First-principles data

When ScSb3Se3Te3 (Pm, no. 6) is calculated with BEEF-vdW, the formation energy is -0.49 eV per atom.
We ran PET-MAD-S 1.6 (machine-learned potential) on Al4GaSb4As (Imm2, no. 44) and found that its formation energy is -0.31 eV per atom.
We ran DFT (r2SCAN) on BaSrAl4O8 (P-31m, no. 162) and found that its formation energy is -3.33 eV per atom.
When Rh5Cu (P4/mmm, no. 123) is calculated with PET-OMat-S (machine-learned potential), the formation energy is 0.03 eV per atom.
We ran DFT (r2SCAN) on WHfSi2 (Imm2) and found that its formation energy is -0.17 eV per atom.
When Cr3Si-type Nb3Rh is calculated with RPA@r2SCAN, the formation energy is -0.29 eV per atom.
We ran hybrid DFT (HSE06) on SrRuP (P4/nmm) (remark: doubtful: it includes the strain energy of another functional's geometry) and found that its formation energy is -0.98 eV per atom.
When MgAs2O6 (C2/m) is calculated with rMS-RPBEl, the formation energy is -1.33 eV per atom.
We ran DFT (r2SCAN) on FePtAl2 (P4/mmm, no. 123) and found that its formation energy is -0.64 eV per atom.
When HfHgTe2 (P3m1, no. 156) is calculated with PET-OMat-S (machine-learned potential), the formation energy is -0.61 eV per atom.
We ran DFT (PBEsol) on La4Au3Ge (Pmm2, no. 25) and found that its formation energy is -0.78 eV per atom.
We ran MACE-MPA-0 (machine-learned potential) on MgY3S (Pm-3m, no. 221) and found that its formation energy is -0.71 eV per atom.
When Be2Si2P3As (C2) is calculated with DFT (r2SCAN), the formation energy is -0.41 eV per atom.
When diruthenium trisilicide (P-3m1, no. 164) is calculated with DFT (LDA), the formation energy is -0.43 eV per atom.
We ran DFT (PBEsol) on Ca6Sn2O (Fm-3m) and found that its formation energy is -1.16 eV per atom.
We ran hybrid DFT (HSE06) on AgInSe2O8 (C2/m, no. 12) (remark: doubtful: it includes the strain energy of another functional's geometry) and found that its formation energy is -0.83 eV per atom.